With PBEsol on rescaled r2SCAN geometries, we obtain for (001) cleavage with Co replacing Mo atoms at the fracture plane in moly disilicide (MoSi2) [I4/mmm] (C11b structure with 2.44 Co atoms per nm² (equivalently 1 per 4 2D primitive cells), neutral cell, separation between planes 1.33 Å apart, both cleavage faces terminated by Si) (remark: not checked against measurements) a segregation energy per Co atom from the bulk to the relaxed fracture surface (negative for an embrittler) of -1.70 eV, a relaxed (W_sep − W_sep,pure)/W_sep,pure of -12.7 % and a relaxed cleavage energy (sum over both faces) of 4.61 J m⁻².